First-principles data

ThRu2 [Fd-3m] (+1% biaxial strain in the (001) plane) was studied in SCAN, where its calculated Eg equals 0.0 eV. In the lab, unstrained ThRu2 (Fd-3m) shows a band gap of 0 eV (a metal, no gap).

strontium titanium hafnium oxide (SrTi2HfO6) [R32] (pressurized to 6 GPa) was studied in BLYP, where its calculated Eg equals 0.0 eV.